Simulation summary

[HSE06-D3(BJ)//r²SCAN+rVV10] HfF4(100), ligand transfer F* + AlCl3 → Cl* + AlFCl2, which hands Cl to a top Hf atom (originally bonded to 6 F), in-plane supercell area: 1.52 nm2 (remark: not checked against measurements): energy of the most strongly bound state found (relative to the separated reactants) = -2.01 eV, reaction energy (from the most strongly bound state found to the separated products) = 2.00 eV
[HSE06-D3(BJ)//r²SCAN+rVV10] a-Al2O3 with 7.2 F/nm², ligand transfer F* + SiCl2(CH3)2 → Cl* + SiFCl(CH3)2, which hands Cl to a top Al atom (originally bonded to 2 O and 2 F), in-plane supercell area: 1.11 nm2 (remark: not checked against measurements; one patch of a glass that a learned potential made; the surface is metastable, as it has a lower form): energy of the most strongly bound state found (relative to the separated reactants) = -1.33 eV, reaction energy (from the most strongly bound state found to the separated products) = 1.09 eV
[HSE06-D3(BJ)//r²SCAN+rVV10] fluorinated beta-Ga2O3(010), 11.6 F/nm², ligand transfer F* + SiCl(CH3)3 → Cl* + SiF(CH3)3, which hands Cl to a top Ga atom (originally bonded to 3 F and 2 O), in-plane supercell area: 1.37 nm2 (remark: not checked against measurements; the surface is metastable, as it has a lower form): energy of the most strongly bound state found (relative to the separated reactants) = -1.92 eV, reaction energy (from the most strongly bound state found to the separated products) = 1.09 eV
[rev-vdW-DF2//r²SCAN+rVV10] amorphous AlF3, ligand transfer F* + Al(CH3)3 → CH3* + AlF(CH3)2, which hands CH3 to a top Al atom (originally bonded to 5 F), in-plane supercell area: 1.39 nm2 (remark: not checked against measurements; one site of one small amorphous model): energy of the most strongly bound state found (relative to the separated reactants) = -2.30 eV, reaction energy (from the most strongly bound state found to the separated products) = 2.01 eV